DFT results

A surface Ir atom (bonded to 9 Ir, and to C of the adsorbate; 0.2 Å above the adsorbate-free surface's top heavy atom) beside the adsorbed product of the step Ni(CO)4 → Ni(CO)3* + CO* on bare (111)-oriented iridium surface (adsorption density 0.98 nm⁻²) was studied in RPBE ΔSCF on r2SCAN+rVV10 geometries (remark: its lab check passed, but had no case like this; the product may have lower forms), where its binding energy of the Ir 4f7/2 photoemission line (zero at the Fermi level, calibrated using one measured line) equals 60.99 eV and its ΔBE(Ir 4f7/2) vs. the substrate peak equals 0.18 eV.